Simulation summary

Compound & Functional & Remark & E$_{ads}$ (vs. isolated atom, negative = bound) [eV] \\
\hline
Nb/Ir(100) (single adatom) & r²SCAN+rVV10 & this method missed its lab check on metal adatoms & -8.176 \\
Ge/Ru(10$\bar{1}$0) (single adatom) & RPBE & not checked against measurements; the program warned about an electronic state; the slab's magnetism may be an artefact & -4.953 \\
isolated W adatom on Cu(110) under 3% biaxial compressive strain & DFT (PBEsol) & the same calculation in r2SCAN+rVV10 missed its lab check on metal adatoms; the adatom is metastable, as it's lower once it enters or rearranges the surface; the adatom is partly embedded, or the surface buckles under it & -5.317 \\
one cobalt adatom on a 1×1 commensurate ruthenium overlayer two atomic layers thick on Rh(111) & RPBE & the same calculation in r2SCAN+rVV10 missed its lab check on metal adatoms; the added element's arrangement is assumed & -3.439 \\
single adatom of Rh on a one-layer-thick MoSe$_2$ sheet & DFT (PBEsol) & the same calculation in r2SCAN+rVV10 missed its lab check on metal adatoms & -3.542 \\
a single In adatom on bare wurtzite ZnO(10-10) & r²SCAN+rVV10 & this method missed its lab check on metal adatoms; may depend on the cell and k-mesh & -2.342 \\
isolated W adatom on Pt(111) under 1.5% biaxial compressive strain & r²SCAN+rVV10 & this method missed its lab check on metal adatoms; the program warned about an electronic state & -6.010 \\
Nb/W(211) (single adatom) & DFT (PBEsol) & the same calculation in r2SCAN+rVV10 missed its lab check on metal adatoms & -7.772 \\
Si/Ta(100) (single adatom) & r²SCAN+rVV10 & not checked against measurements & -7.036 \\
isolated Pd atom on 2×1-reconstructed Ge(100) with each dimer atom capped by one H & r²SCAN+rVV10 & this method missed its lab check on metal adatoms; the adatom is metastable, as it's lower once it enters or rearranges the surface & -3.392 \\
single cobalt adatom on Al(111) whose surface layer is a quarter Mg & r²SCAN+rVV10 & this method missed its lab check on metal adatoms; the adatom is metastable, as it's lower once it enters or rearranges the surface; functionals disagree on its spin; the added element's arrangement is assumed & -3.484 \\
Ti₁ on H-passivated diamond(111) (one H per top C atom) & DFT (PBEsol) & the same calculation in r2SCAN+rVV10 missed its lab check on metal adatoms & -0.249 \\
Ir/Nb(100) (single adatom) & r²SCAN+rVV10 & this method missed its lab check on metal adatoms & -8.737 \\
isolated Ge atom on F–Si(111) with one F bonded to every outermost Si atom & DFT (PBEsol) & not checked against measurements; the adatom is metastable, as it's lower once it enters or rearranges the surface; an idealized termination & -1.212 \\
a single Au adatom on bare ZrN(100) & RPBE & the same calculation in r2SCAN+rVV10 missed its lab check on metal adatoms; the program warned about an electronic state & -2.696 \\
Si/Ni(100) (single adatom) & RPBE & not checked against measurements & -5.339 \\
isolated Mo adatom on Co(0001) covered with 0.25 ML of I & RPBE & the same calculation in r2SCAN+rVV10 missed its lab check on metal adatoms; the adatom is metastable, as it's lower once it enters or rearranges the surface; functionals disagree on its spin; the added element's arrangement is assumed & -3.577 \\
isolated Sn adatom on NH-terminated TiN(111) (1 ML NH on the sites of the next N layer) & rev-vdW-DF2 & the same calculation in r2SCAN+rVV10 missed its lab check on metal adatoms; an idealized termination & -2.551 \\
Sn/Hf(0001) (single adatom) & RPBE & the same calculation in r2SCAN+rVV10 missed its lab check on metal adatoms; the slab's magnetism may be an artefact & -3.645 \\
single Al adatom on 4H-SiC(0001), with one H on each top Si atom & HSE06+D3(BJ)//r²SCAN+rVV10 & the same calculation in r2SCAN+rVV10 missed its lab check on metal adatoms & -0.561 \\
Zn/Au(111) (single adatom) & RPBE & the same calculation in r2SCAN+rVV10 missed its lab check on metal adatoms & -0.619 \\
isolated Co adatom on monolayer WSe$_2$ under 1.5% biaxial tensile strain & r²SCAN+rVV10 & this method missed its lab check on metal adatoms; the adatom is metastable, as it's lower once it enters or rearranges the surface & -1.792 \\
adsorbed H monomer on clean NiSi(010) (Miller indices referred to the Pnma cell with shortest edge b) & rev-vdW-DF2 & not checked against measurements; probably depends on the cell's size; the thin slab distorts; the surface is metastable, as it has a lower form & -2.932 \\
a single Na adatom on Ti(0001) & RPBE & the same calculation in r2SCAN+rVV10 missed its lab check on metal adatoms & -1.675 \\
isolated Cl adatom on siloxane-terminated α-quartz SiO$_2$(0001) & DFT (PBEsol) & not checked against measurements & -0.180 \\
a single Ta adatom on monolayer 1T-HfS2 & r²SCAN+rVV10 & this method missed its lab check on metal adatoms & -5.179 \\
a single Ni adatom on monolayer 1T-ZrS2 & rev-vdW-DF2 & the same calculation in r2SCAN+rVV10 missed its lab check on metal adatoms; the program warned about an electronic state & -4.721 \\
Ti/InP(110) (single adatom, bare surface) & DFT (PBEsol) & the same calculation in r2SCAN+rVV10 missed its lab check on metal adatoms; the adatom is only metastable, as it can enter the surface; the adatom is metastable, as it's lower once it enters or rearranges the surface; it lies within the top layers, so is no ordinary adatom & -4.909 \\
Y/GaN(10$\bar{1}$0) (single adatom, bare surface) & r²SCAN+rVV10 & this method missed its lab check on metal adatoms; the adatom is metastable, as it's lower once it enters or rearranges the surface & -5.009 \\